At the r²SCAN level, S solute atom at the [001] symmetric tilt Σ5 (310) grain boundary in face-centred cubic Au (one solute atom per 0.54 nm²) (remark: only its sign was checked against measurements) shows a ΔW_sep per solute atom (Rice-Wang), solute at the most stable site of either fracture surface, negative for embrittlement of -1.31 eV and a change in work of separation per unit area (solute at its most stable site on either fracture surface) of -0.39 J m⁻².

According to RPBE, Al at the Rh/β-Si3N4 coincidence phase boundary, (111) plane of Rh against (0001) plane of β-Si3N4 (one solute atom per 1.56 nm², matched at 25:3 surface cells, rotated by 30°, Si3N4 strained by 2% and 2%) (remark: the same calculation in r2SCAN missed its lab check; an idealized interface, with no sites tried inside the Si3N4; the fracture surfaces are metastable; includes a transfer of charge that parted faces wouldn't have) has a ΔW_sep per solute atom (Rice-Wang), solute on the Si3N4 fracture surface, negative for embrittlement of 1.16 eV.

According to r²SCAN, Ru substituting for Cu at the (211) twin boundary in θ-CuAl2 (one solute atom per 0.74 nm²) (remark: not checked against measurements) has a ΔW_sep per solute atom (Rice-Wang), solute at the most stable site of either fracture surface, negative for embrittlement of 0.02 eV, a change in work of separation per unit area (solute at its most stable site on either fracture surface) of 0.00 J m⁻² and an E(solute at its most stable site on either fracture surface) − E(solute substituted in bulk CuAl2) of -0.33 eV.

According to r²SCAN, B impurity at the coincidence interface of (111)-oriented Rh and (0001)-oriented Ti (one solute atom per 1.00 nm², matched at 16:13 surface cells, rotated by 13.9°, Ti strained by 1.6% and 1.6%) (remark: this method missed its lab check; an idealized interface, with no sites tried inside the Ti; a lower structure may exist; a lower, rearranged form on a fracture surface isn't counted; the conductor would break within itself first) has a Rice-Wang change in work of separation per solute atom, solute on the Ti fracture surface (negative if embrittling) of 1.14 eV and a change in work of separation per unit area (solute on the Ti fracture surface) of 0.18 J m⁻².

At the r²SCAN level, B substituting for Si at the coincidence interface of tetragonal MoSi2(110) with bcc Ta(110) (one solute atom per 1.06 nm², matched at 3:7 surface cells, rotated by 24.7°, Ta strained by 1.4% and -3.1%) (remark: this method missed its lab check; an idealized interface, with no sites tried inside the Ta; the conductor would break within itself first) shows a Rice-Wang change in work of separation per solute atom, solute on the Ta fracture surface (negative if embrittling) of -0.50 eV and a change in work of separation per unit area (solute on the Ta fracture surface) of -0.08 J m⁻².

According to PBEsol, W substituting for Al at the coincidence interface of RuAl(110) with O-terminated α-quartz SiO2(0001) (one solute atom per 1.26 nm², matched at 10:6 surface cells, rotated by 0°, SiO2 strained by 1.1% and -1%) (remark: the same calculation in r2SCAN missed its lab check; an idealized interface, with no sites tried inside the SiO2; the partner has distorted; the interface was relaxed in a higher electronic state; the conductor would break within itself first; the fracture surfaces are metastable; the bare oxygen-rich face may have a lower form) has a ΔW_sep per solute atom (Rice-Wang), solute on the RuAl fracture surface, negative for embrittlement of 0.02 eV.

At the RPBE level, the S-for-Mo substitution at the coincidence interface of TiN(001) on tetragonal MoSi2(110) (one solute atom per 1.06 nm², matched at 6:12 surface cells, rotated by 1.7°, TiN strained by 2.7% and -3.8%) (remark: the same calculation in r2SCAN missed its lab check; an idealized interface, with no sites tried inside the TiN) shows a ΔW_sep per solute atom (Rice-Wang), solute on the MoSi2 fracture surface, negative for embrittlement of -1.85 eV.

At the RPBE level, Mo_Ir at the Σ5 (310)[001] STGB of CsCl-type IrAl (one solute atom per 0.85 nm²) (remark: not checked against measurements) shows a ΔW_sep per solute atom (Rice-Wang), solute at the most stable site of either fracture surface, negative for embrittlement of 0.57 eV.

According to r²SCAN, Si replacing Al at the coincidence interface between RuAl(110) and Ti(0001) (one solute atom per 1.26 nm², matched at 10:18 surface cells, rotated by 5.3°, Ti strained by -2.2% and -4.2%) (remark: this method missed its lab check; an idealized interface, with no sites tried inside the Ti; a lower structure may exist; a lower, rearranged form isn't counted; the conductor would break within itself first) has a Rice-Wang change in work of separation per solute atom, solute on the Ti fracture surface (negative if embrittling) of 3.09 eV and a change in work of separation per unit area (solute on the Ti fracture surface) of 0.39 J m⁻².

At the PBEsol level, Mo_W substitutional defect at the coincidence-site interface of tetragonal-phase WSi2(110) and Ti-terminated TiN(111) (one solute atom per 0.71 nm², matched at 4:9 surface cells, rotated by 0.2°, TiN strained by 1.2% and 0.4%) (remark: the same calculation in r2SCAN missed its lab check; an idealized interface, with no sites tried inside the TiN; the conductor would break within itself first) shows a ΔW_sep per solute atom (Rice-Wang), solute on the WSi2 fracture surface, negative for embrittlement of -0.10 eV.

At the r²SCAN level, Ge at the Σ5 (001) twist grain boundary in fcc Rh (one solute atom per 0.72 nm²) (remark: only its sign was checked against measurements) shows a ΔW_sep per solute atom (Rice-Wang), solute at the most stable site of either fracture surface, negative for embrittlement of -0.66 eV and a change in work of separation per unit area (solute at its most stable site on either fracture surface) of -0.15 J m⁻².

At the PBEsol level, Mg at the coincidence interface of Ir(111) with Ta-terminated WC-type TaN(0001) (one solute atom per 1.02 nm², matched at 16:13 surface cells, rotated by 13.9°, TaN strained by 2.7% and 2.7%) (remark: the same calculation in r2SCAN missed its lab check; an idealized interface, with no sites tried inside the TaN; the conductor would break within itself first) shows a ΔW_sep per solute atom (Rice-Wang), solute on the TaN fracture surface, negative for embrittlement of -0.03 eV.

According to r²SCAN, the B interstitial at the coincidence-lattice interface between C54 TiSi2(001) and N-terminated TiN(111) (one solute atom per 1.38 nm², matched at 7:19 surface cells, rotated by 4.2°, TiN strained by -3.1% and -3.6%, with a the shortest axis and c the longest) (remark: this method missed its lab check; an idealized interface, with no sites tried inside the TiN; may depend strongly on the coverage; the host has moments that may be an artifact; the conductor would break within itself first; the fracture surfaces are metastable) has a ΔW_sep per solute atom (Rice-Wang), solute on the TiSi2 fracture surface, negative for embrittlement of -0.17 eV and an areal change in work of separation caused by the solute (negative if embrittling), solute on the TiSi2 fracture surface of -0.02 J m⁻².

At the RPBE level, Ru substituting for Co at the coincidence interface of Si-terminated CoSi2(111) with Ru(0001) (one solute atom per 0.86 nm², matched at 7:13 surface cells, rotated by 5.2°, Ru strained by 2% and 2%) (remark: the same calculation in r2SCAN missed its lab check; an idealized interface, with no sites tried inside the Ru; the conductor would break within itself first) shows a Rice-Wang change in work of separation per solute atom, solute on the Ru fracture surface (negative if embrittling) of 3.19 eV.

At the r²SCAN level, Nb at the Σ13 (31-40)[0001] symmetric tilt grain boundary in hcp Ru (one solute atom per 0.83 nm²) (remark: only its sign was checked against measurements; the host has moments that may be an artifact) shows a ΔW_sep per solute atom (Rice-Wang), solute at the most stable site of either fracture surface, negative for embrittlement of 0.26 eV and a change in work of separation per unit area (solute at its most stable site on either fracture surface) of 0.05 J m⁻².

At the RPBE level, Mn substituting for Sc at the coincidence interface of Al3Sc(111) with Ru(0001) (one solute atom per 0.87 nm², matched at 3:13 surface cells, rotated by 16.1°, Ru strained by 2.7% and 2.7%) (remark: the same calculation in r2SCAN missed its lab check; an idealized interface, with no sites tried inside the Ru; the conductor would break within itself first) shows a ΔW_sep per solute atom (Rice-Wang), solute on the Al3Sc fracture surface, negative for embrittlement of 0.22 eV.